First-principles data

Compound  System  Functional  Remark  Result
β-Si3N4  Er at the Si position (ErSi), charge state -1, free-carrier scattering neglected, defect concentration 1 × 10²⁰ cm⁻³, directionally averaged  HSE06 (partly with r2SCAN force constants) + T-matrix and Boltzmann transport  the same calculation in r2SCAN missed its lab check on dopants that give free carriers; this method makes the pure crystal's conductivity far too high  LTC at 300 K with the defect modelled solely by its mass difference ΔM 71.1 W m⁻¹ K⁻¹
H-transfer step from adsorbed CHCHCHCO to the Ru(0001) surface, CHCHCHCO* → CCHCHCO* + H*  -  optB88-vdW//rev-vdW-DF2  the same calculation in rev-vdW-DF2 missed its lab check  forward activation barrier from the adsorbed reactant 0.29 eV
F-covered AlN(0001) (3 F per 4 topmost Al)  surface Al atom (bonded to 3 N, and to Cl of the adsorbate; 1.7 Å below the adsorbate-free surface's top heavy atom; one of 2 alike) beside intact adsorbed HfCl4, areal coverage of 1.00 per square nanometer  HSE06 ΔSCF on r2SCAN+rVV10 geometries  its lab check passed, but had no case like this; the slab has an unscreened polarization field; the slab's own field lowers the top's lines by roughly 0.55 eV against the substrate's; a bond of the surface opens  Al 2p3/2 chemical shift referenced to the substrate's own Al 2p3/2 line 0.33 eV
amorphous indium gallium zinc oxide with an atomic ratio of In:Ga:Zn = 1:3:2  O atom (bonded to 2 Ga and 1 Zn; to 3 Ga and 1 Zn without the defect; 3.15 Å from the defect) at an O vacancy (charge 0; the missing O was bonded to 2 In, 1 Ga and 1 Zn; nearest metals In at 1.8 Å, In at 1.9 Å, Ga at 2.2 Å, Zn at 2.5 Å and Ga at 3.6 Å)  r2SCAN meta-GGA  not checked against measurements; a learned potential made the glass; with the core hole its sign may differ  initial-state ΔBE(O 1s) vs. the O mean in the defect-free film 0.08 eV; O 1s binding energy shift in the initial-state approximation, relative to the same atom without the defect -0.04 eV